crystal, symmetry, case, method, result
Li₂CdPbO₄, "Cmmm, no. 65", -, GGA-PBEsol, atomic volume 11.4 Å³ per atom
C6H6O4, P21, at 2 GPa, rVV10, orientationally averaged effective hole mass (harmonic average) 2.737 m_0
TaV₂Nb₂Si₁₀, "I4/mmm, no. 139", -, MS2, DOS within ~0.4 eV of E_F 0.363 states/eV per atom
Cd₂Be₃Te₅, "I4̄m2, no. 119", -, GGA-PBEsol, heat of formation -0.31 eV per atom